Calculated properties

| formula | case | functional | remark | initial-state O 1s core-level binding energy shift relative to the O average in the defect-free film [eV] | initial-state oxygen 1s core-electron binding energy minus that of the same atom without the defect [eV] |
|---|---|---|---|---|---|
| a-InGaZnO (In:Ga:Zn = 2:1:2) | O atom (bonded to 1 In, 1 Ga and 1 Zn; 3.28 Å from the defect) at an O vacancy (charge 0; the missing O was bonded to 2 In, 1 Ga and 1 Zn; nearest metals Zn at 1.5 Å, Ga at 1.6 Å, In at 2.7 Å, In at 2.7 Å and Zn at 3.2 Å) | r2SCAN | not checked against measurements; a learned potential made the glass; with the core hole its sign may differ | -0.06 | 0.01 |
| a-InGaZnO (In:Ga:Zn = 1:1:2) | O atom (bonded to 1 In, 1 Ga and 1 Zn; 2.61 Å from the defect) at an O vacancy (charge +2; the missing O was bonded to 2 In and 2 Zn; nearest metals Zn at 1.8 Å, In at 2.3 Å, In at 2.3 Å, Zn at 2.8 Å and Ga at 3.3 Å) | r2SCAN | not checked against measurements; a learned potential made the glass; without the cell's charged background, about 0.2 eV higher per unit of positive charge; with the core hole its sign may differ | 0.50 | 0.14 |
| amorphous In2O3 | O atom (bonded to 3 In; 3.75 Å from the defect) at an O vacancy holding one H (charge +1; as H on metal; the missing O was bonded to 4 In; nearest metals In at 2.0 Å, In at 2.3 Å, In at 2.4 Å, In at 2.8 Å and In at 4.0 Å) | r2SCAN | not checked against measurements; a learned potential made the glass; without the cell's charged background, about 0.2 eV higher per unit of positive charge; with the core hole its sign may differ | 0.00 | -0.04 |
| a-In-Ga-O (cation ratio In:Ga = 1:2) | O atom (bonded to 1 In and 2 Ga; 3.54 Å from the defect) at an O vacancy holding one H (charge +1; as H on metal; the missing O was bonded to 1 In and 2 Ga; nearest metals Ga at 1.7 Å, In at 2.0 Å, Ga at 2.6 Å, Ga at 3.3 Å and In at 3.4 Å) | r2SCAN | not checked against measurements; a learned potential made the glass; without the cell's charged background, about 0.2 eV higher per unit of positive charge; with the core hole its sign may differ | 0.57 | 0.01 |
| a-In-Zn-O (cation ratio In:Zn = 2:1) | O atom (neighbours In at 2.10 Å (which has 5 O), In at 2.11 Å (5 O), In at 2.14 Å (5 O); 2.44 Å from the defect) at an O vacancy holding two H (charge 0; as two H on metals; the missing O was bonded to 4 In; nearest metals In at 2.1 Å, In at 2.3 Å, In at 2.4 Å, In at 2.8 Å and Zn at 3.7 Å) | r2SCAN | not checked against measurements; a learned potential made the glass; with the core hole its sign may differ | -0.24 | -0.41 |
| a-In-Zn-O (cation ratio In:Zn = 1:5) | O atom (bonded to 2 In and 2 Zn; 2.67 Å from the defect) at an O vacancy holding one H (charge -1; as H on metal; the missing O was bonded to 2 In and 2 Zn; nearest metals Zn at 1.8 Å, Zn at 2.0 Å, In at 2.3 Å, In at 2.7 Å and Zn at 3.4 Å) | r2SCAN | not checked against measurements; a learned potential made the glass; it may ionize in a larger cell; metals trap two of the electrons, and in HSE06 such forms are almost never as stable as charge +1; without the cell's charged background, about 0.2 eV higher per unit of positive charge; with the core hole its sign may differ | 0.10 | 0.14 |
| a-Ga-Zn-O (cation ratio Ga:Zn = 1:5) | O atom (bonded to 4 Zn; 2.86 Å from the defect) at interstitial H (charge -1; as H on metal; nearest metals Zn at 1.6 Å, Zn at 1.7 Å, Zn at 2.8 Å, Zn at 3.1 Å and Zn at 3.2 Å) | r2SCAN | not checked against measurements; a learned potential made the glass; usually not the lowest form at this charge; includes a lasting rearrangement of the glass; without the cell's charged background, about 0.2 eV higher per unit of positive charge; with the core hole its sign may differ | 0.15 | -0.04 |
| a-InGaZnO (In:Ga:Zn = 3:1:1) | O atom (bonded to 4 In; 3.77 Å from the defect) at an O vacancy holding two H (charge +2; as one H on metal and a hydroxyl; the missing O was bonded to 4 In; nearest metals In at 2.1 Å, In at 2.5 Å, In at 2.6 Å, In at 3.1 Å and In at 3.7 Å) | r2SCAN | not checked against measurements; a learned potential made the glass; without the cell's charged background, about 0.2 eV higher per unit of positive charge; with the core hole its sign may differ | -0.18 | -0.02 |
| a-InGaZnO (In:Ga:Zn = 2:3:1) | O atom (bonded to 1 In and 2 Ga; 2.84 Å from the defect) (the lower in shift of 2 such) at an O vacancy holding two H (charge 0; as two H on metals; the missing O was bonded to 1 In and 2 Ga; nearest metals Ga at 1.8 Å, In at 2.2 Å, Ga at 2.4 Å, Ga at 3.4 Å and Ga at 3.8 Å) | r2SCAN | not checked against measurements; a learned potential made the glass; with the core hole its sign may differ | -0.66 | 0.12 |
| a-Ga-Zn-O (cation ratio Ga:Zn = 1:1) | O atom (of a hydroxyl; neighbours Zn at 1.89 Å (which has 2 O), Zn at 1.97 Å (4 O); H at 0.984 Å; 0.98 Å from the defect) at interstitial H (charge -1; as a hydroxyl; nearest metals Zn at 2.3 Å, Zn at 2.4 Å, Ga at 2.6 Å, Zn at 2.9 Å and Ga at 2.9 Å) | r2SCAN | not checked against measurements; a learned potential made the glass; metals trap two of the electrons; includes a lasting rearrangement of the glass; without the cell's charged background, about 0.2 eV higher per unit of positive charge; with the core hole its sign may differ | 0.41 | 0.42 |
| amorphous In-Ga-Zn oxide (In:Ga:Zn = 5:1:3) | O atom (bonded to 2 In and 2 Zn; 3.48 Å from the defect) at interstitial H (charge -1; as a hydroxyl; nearest metals Zn at 2.3 Å, In at 2.6 Å, Ga at 2.8 Å, In at 2.9 Å and Zn at 3.0 Å) | r2SCAN | not checked against measurements; a learned potential made the glass; it may ionize in a larger cell; metals trap two of the electrons, and in HSE06 such forms are almost never as stable as charge +1; without the cell's charged background, about 0.2 eV higher per unit of positive charge; with the core hole its sign may differ | 0.13 | -0.16 |
| a-In-Zn-O (cation ratio In:Zn = 1:2) | O atom (bonded to 3 In and 1 Zn; 3.75 Å from the defect) at an O vacancy with two H 4.3 Å away (charge 0; as two H on metals; the missing O was bonded to 4 In; the metals nearest to the vacant site are In at 2.2 Å, In at 2.7 Å, In at 2.7 Å, In at 2.9 Å and Zn at 3.0 Å) | r2SCAN | not checked against measurements; a learned potential made the glass; includes a lasting rearrangement of the glass; with the core hole its sign may differ | -0.03 | -0.06 |
| a-Ga-Zn-O (cation ratio Ga:Zn = 2:1) | O atom (bonded to 2 Ga and 1 Zn; 3.90 Å from the defect) at an O vacancy holding one H (charge -1; as H on metal; the missing O was bonded to 2 Ga and 2 Zn; nearest metals Ga at 1.8 Å, Zn at 2.1 Å, Zn at 2.1 Å, Ga at 2.4 Å and Ga at 3.3 Å) | r2SCAN | not checked against measurements; a learned potential made the glass; metals trap two of the electrons; includes a lasting rearrangement of the glass; without the cell's charged background, about 0.2 eV higher per unit of positive charge; with the core hole its sign may differ | -0.28 | 0.27 |
| a-InGaZnO (In:Ga:Zn = 1:4:1) | O atom (bonded to 1 In and 2 Ga; to 2 Ga and 1 Zn without the defect; 2.51 Å from the defect) at an O vacancy (charge +2; the missing O was bonded to 1 In and 2 Ga; nearest metals Ga at 2.1 Å, In at 2.1 Å, Ga at 2.6 Å, Ga at 3.0 Å and In at 3.5 Å) | r2SCAN | not checked against measurements; a learned potential made the glass; without the cell's charged background, about 0.2 eV higher per unit of positive charge; with the core hole its sign may differ | 0.16 | 0.18 |
| a-InGaZnO (In:Ga:Zn = 3:2:1) | O atom (bonded to 2 In, 1 Ga and 1 Zn; 3.57 Å from the defect) at interstitial H (charge +1; as a hydroxyl; nearest metals Ga at 2.4 Å, Zn at 2.7 Å, In at 2.7 Å, Ga at 2.8 Å and In at 3.2 Å) | r2SCAN | not checked against measurements; a learned potential made the glass; without the cell's charged background, about 0.2 eV higher per unit of positive charge; with the core hole its sign may differ | -0.16 | -0.05 |
| a-Ga-Zn-O (cation ratio Ga:Zn = 5:1) | O atom (bonded to 2 Ga and 1 Zn; 3.50 Å from the defect) at interstitial H (charge -1; as H on metal; nearest metals Zn at 1.7 Å, Ga at 1.7 Å, Zn at 2.5 Å, Ga at 2.9 Å and Ga at 3.1 Å) | r2SCAN | not checked against measurements; a learned potential made the glass; usually not the lowest form at this charge; without the cell's charged background, about 0.2 eV higher per unit of positive charge; with the core hole its sign may differ | -0.45 | -0.39 |
| a-InGaZnO (In:Ga:Zn = 2:1:3) | O atom (bonded to 2 In and 2 Zn; 2.79 Å from the defect) at an O vacancy (charge +2; the missing O was bonded to 2 Ga and 2 Zn; nearest metals Ga at 1.9 Å, Zn at 2.4 Å, Ga at 2.4 Å, Zn at 2.5 Å and Zn at 3.6 Å) | r2SCAN | not checked against measurements; a learned potential made the glass; includes a lasting rearrangement of the glass; without the cell's charged background, about 0.2 eV higher per unit of positive charge; with the core hole its sign may differ | -0.07 | 0.05 |
| amorphous In-Zn oxide (In:Zn = 5:1) | O atom (bonded to 3 In and 1 Zn; to 3 In without the defect; 2.66 Å from the defect) at interstitial H (charge -1; as H on metal; nearest metals In at 1.8 Å, In at 1.9 Å, In at 3.0 Å, In at 3.5 Å and Zn at 3.6 Å) | r2SCAN | not checked against measurements; a learned potential made the glass; usually not the lowest form at this charge; without the cell's charged background, about 0.2 eV higher per unit of positive charge; with the core hole its sign may differ | 0.40 | -0.04 |
| a-InGaZnO (In:Ga:Zn = 4:1:1) | O atom (bonded to 3 In and 1 Ga; 3.80 Å from the defect) at interstitial H (charge +1; as a hydroxyl; nearest metals In at 2.7 Å, Zn at 2.7 Å, Zn at 2.8 Å, In at 2.8 Å and In at 2.9 Å) | r2SCAN | not checked against measurements; a learned potential made the glass; without the cell's charged background, about 0.2 eV higher per unit of positive charge; with the core hole its sign may differ | 0.48 | 0.15 |
| a-In-Zn-O (cation ratio In:Zn = 1:3) | O atom (bonded to 4 Zn; 3.31 Å from the defect) at interstitial H (charge +1; as a hydroxyl; nearest metals Zn at 2.3 Å, Zn at 2.5 Å, In at 2.6 Å, In at 2.9 Å and Zn at 2.9 Å) | r2SCAN | not checked against measurements; a learned potential made the glass; includes a lasting rearrangement of the glass; without the cell's charged background, about 0.2 eV higher per unit of positive charge; with the core hole its sign may differ | 0.10 | 0.24 |
| a-InGaZnO (In:Ga:Zn = 1:3:6) | O atom (bonded to 1 In and 3 Zn; to 1 In and 2 Zn without the defect; 2.55 Å from the defect) at an O vacancy holding one H (charge -1; as H on metal; the missing O was bonded to 1 In, 1 Ga and 2 Zn; nearest metals Zn at 1.5 Å, Ga at 1.7 Å, Zn at 2.0 Å, In at 2.6 Å and Ga at 3.5 Å) | r2SCAN | not checked against measurements; a learned potential made the glass; metals trap two of the electrons, and in HSE06 such forms are almost never as stable as charge +1; without the cell's charged background, about 0.2 eV higher per unit of positive charge; with the core hole its sign may differ | -0.30 | 0.38 |
| a-In-Zn-O (cation ratio In:Zn = 1:1) | O atom (of a hydroxyl; neighbours Zn at 2.08 Å (which has 4 O), In at 2.25 Å (5 O), In at 2.39 Å (6 O); H at 1.002 Å; 1.0 Å from the defect) at interstitial H (charge -1; as a hydroxyl; nearest metals In at 2.6 Å, Zn at 2.6 Å, In at 2.6 Å, In at 2.9 Å and Zn at 2.9 Å) | r2SCAN | not checked against measurements; a learned potential made the glass; metals trap two of the electrons, and in HSE06 such forms are almost never as stable as charge +1; includes a lasting rearrangement of the glass; without the cell's charged background, about 0.2 eV higher per unit of positive charge; with the core hole its sign may differ | 0.51 | 0.81 |
| a-InGaZnO (In:Ga:Zn = 1:3:2) | O atom (bonded to 2 Ga and 1 Zn; 2.69 Å from the defect) at an O vacancy holding one H (charge +1; as H on metal; the missing O was bonded to 2 Ga and 2 Zn; nearest metals Zn at 1.7 Å, Ga at 1.9 Å, Ga at 2.3 Å, Zn at 2.4 Å and Ga at 3.4 Å) | r2SCAN | not checked against measurements; a learned potential made the glass; without the cell's charged background, about 0.2 eV higher per unit of positive charge; with the core hole its sign may differ | 0.08 | -0.09 |
| a-In-Ga-O (cation ratio In:Ga = 3:1) | O atom (bonded to 3 In and 1 Ga; 2.78 Å from the defect) at an O vacancy holding one H (charge +1; as H on metal; the missing O was bonded to 3 In; nearest metals In at 2.2 Å, In at 2.5 Å, In at 2.6 Å, In at 2.8 Å and Ga at 3.0 Å) | r2SCAN | not checked against measurements; a learned potential made the glass; without the cell's charged background, about 0.2 eV higher per unit of positive charge; with the core hole its sign may differ | 0.43 | -0.17 |